Simulation summary

* OH-terminated α-cristobalite SiO2(101), 4.9 single SiOH/nm², reaction O-AlMeCl* + O3 → O-AlCl(OOOMe)* (oxidant's insertion; following O-H* + AlMe2Cl → O-AlMeCl* + CH4; the grafted Al is bonded to one O and one OH of the surface), 1.63 nm² cell: r²SCAN+rVV10 zero-point correction to the adsorption energy before reaction 0.03 eV, zero-point correction to the reaction energy (from the separated reactants to the product) 0.18 eV